Computed values

Compound; System; Theory; Remark; Average length of the stretching bonds [angstrom]
α-cristobalite SiO2(101) with 4.9 single silanols per nm²; "band of the O-C stretch of CH2 bonded to C and O (mixed with the bend of OH bonded to Si; the higher in wavenumber of 2 such; one mode per cell) at the reacting site after the step O-HfCl3* + glycol → O-HfCl2(OCH2CH2OH)* + HCl (earlier: HfCl4 binds at O-H and loses Cl as HCl), 1.6 nm² cell"; rev-vdW-DF2; the product may have lower forms; 1.422